{"formula": "Co(PF3)4 adsorbate on the silicon-terminated (111) face of CoSi2 already covered by 6.1 additional silicon atoms per square nanometer", "case": "in-plane cell area 1.49 nm²", "xc": "optB88-vdW//rev-vdW-DF2", "remark": "the same calculation in rev-vdW-DF2 missed its lab check on clean surfaces; the surface itself rearranges", "ΔE_f [Co(s), HF(g), PH3(g), H2(g) reference] [eV]": -9.57, "shift in adsorption energy vs. the clean surface (positive if weaker) [eV]": -1.14}
{"formula": "reaction Ir(EtCp)* + O* → Ir* + cyclo[C(CH2CH3)(O)CHCHCHCH]* on Ir(100)", "xc": "r2SCAN+rVV10//rev-vdW-DF2", "remark": "this method puts whole depositions too far uphill", "reaction energy at infinite separation of the adsorbed species [eV]": 0.69}
{"formula": "Br-for-N substitution at one site 4.8 Å below the N-terminated epsilon-TaN(10-11) surface", "xc": "rev-vdW-DF2", "height h of Br above the top atoms of the bare surface [Å]": -4.78, "off-site relaxation distance of bromine [Å]": 0.18, "nearest-neighbor Br–Ta distance [Å]": 2.31, "nearest-neighbor Br–N distance [Å]": 2.78, "Bader effective charge of Br [e]": -0.78, "maximum atomic displacement d_max in the host [Å]": 0.41}
{"formula": "vacancy-compensated Hf-doped AlN in the layered hexagonal phase, kept flat, with 6.25% Hf and 2.08% vacancies per cation site", "case": "lattice-matched in plane to wurtzite (0001), biaxially strained by +3%, one SQS supercell (Al44Hf3N48)", "xc": "DFT-PBEsol", "remark": "not checked against measurements", "energy difference from the wurtzite film, E − E_film(wurtzite) [meV per formula unit]": 133.8}
{"formula": "product complex of the gas-phase ligand exchange Ta(N(CH3)2)5 + Al(CH3)3 → Ta(N(CH3)2)4(CH3) + Al(N(CH3)2)(CH3)2", "case": "in the singlet electronic state", "xc": "ωB97X-D3(BJ)", "Ta–N separation for the bond that undergoes scission in the reaction [Å]": 2.35, "Ta–N Mayer BO (bond cleaved in the reaction)": 0.42, "Al–C separation for the bond that undergoes scission in the reaction [Å]": 3.26, "Al–C Mayer BO (bond cleaved in the reaction)": 0.04, "Ta–C distance (bond formed in the reaction) [Å]": 2.26, "Ta-C Mayer bond order (bond formed by the reaction)": 1.09}
{"formula": "reaction Rh(MeCp)(chd)* → Rh(cyclo[CH2CHCHCHCHCH])(MeCp)* + H* on Rh(211) precovered with 1.7 (MeCp) per nm²", "case": "1.78 nm² cell, chd: 1,3-cyclohexadiene", "xc": "optB88-vdW//rev-vdW-DF2", "remark": "the same calculation in rev-vdW-DF2 missed its lab check on clean surfaces' barriers; the layer has a lower arrangement that the search missed; the barrier may be too high, as the path starts above the reactants' lowest state; the saddle has no imaginary mode on a rigid slab; DFT didn't follow the whole path; the clean surface's value is doubtful", "change in transition-state energy from the clean surface, with both energies relative to the gas [eV]": 1.51}
{"formula": "gaseous WO2I2", "case": "name: diiododioxotungsten", "xc": "binary-encounter-Bethe (BEB) theory on G0W0 levels//ωB97X-D3(BJ)", "remark": "not checked against measurements", "rate coefficient for ionization by electron impact (Maxwell–Boltzmann distribution, k_BT_e = 2 eV) [m³/s]": 5e-16, "rate coefficient for ionization by electron impact (Maxwell–Boltzmann distribution, k_BT_e = 3 eV) [m³/s]": 4.2e-15, "rate coefficient for ionization by electron impact (Maxwell–Boltzmann distribution, k_BT_e = 5 eV) [m³/s]": 2.7e-14, "rate coefficient for ionization by electron impact (Maxwell–Boltzmann distribution, k_BT_e = 10 eV) [m³/s]": 1.3e-13}
{"formula": "β-phase Si3N4(0001) at coverages of 6.0 NH2 nm⁻² and 6.0 NH nm⁻²", "case": "reaction N-H* + AlH3(NMe3) → N-AlH2(NMe3)* + H2 (first ligand exchange), in-plane supercell area of 1.50 nm²", "xc": "r2SCAN+rVV10", "remark": "not checked against measurements", "E(pre-reaction complex) − E(surface) − E(gas-phase reactant) [eV]": -0.84, "energy of the separated products relative to the separated reactants [eV]": -1.13, "ΔE (separated reactants → adsorbed products, before desorption) [eV]": -1.18, "energy cost of releasing the product molecule from the surface into the gas phase [eV]": 0.05}
{"formula": "reaction Ru(tmm)(CO)3* → Ru(CH2C(CH)CH2)(CO)3* + H* on Al-terminated RuAl(100) precovered with 6.2 CH3 per nm²", "case": "1.61 nm² cell, tmm: trimethylenemethane", "xc": "rev-vdW-DF2", "remark": "this method missed its lab check on clean surfaces' barriers; the barrier may be too high, as the path starts above the reactants' lowest state; the barrier may be too low, as DFT didn't follow the whole path", "transition-state energy relative to the adsorbed reactant [eV]": 1.80, "E_TS − E(gas-phase reactant) [eV]": 1.18, "change in transition-state energy from the clean surface, with both energies relative to the gas [eV]": 1.42}
{"formula": "the gas-phase protolysis Ga(CH3)(NH2)2 + NH3 → Ga(NH2)3 + CH4", "xc": "ωB97M-V//ωB97X-D3(BJ)", "remark": "this method missed its lab check on activation energies", "enthalpy of activation at 298 K (singlet pathway, from separated reactants) [kJ/mol]": 108.6}
{"formula": "the aqueous half-reaction [PtCl(OH)3(H2O)2] + 2 e⁻ ⇌ [PtCl(OH)3]²⁻ + 2 H2O", "xc": "ωB97M-V/SMD//B3LYP-D4 with 12 explicit outer waters plus a DLPNO-CCSD(T) correction found without them", "remark": "the method's mean absolute error on like measurements is 0.08 V", "standard half-cell reduction potential versus SHE [V]": 0.48}
{"formula": "gaseous Zr(OEt)3", "case": "name: triethoxozirconium", "xc": "binary-encounter-Bethe (BEB) theory on G0W0 levels//ωB97X-D3(BJ)", "remark": "not checked against measurements", "maximum total EI cross section [Å²]": 28.9, "E(σ_max) for electron-impact ionization [eV]": 76}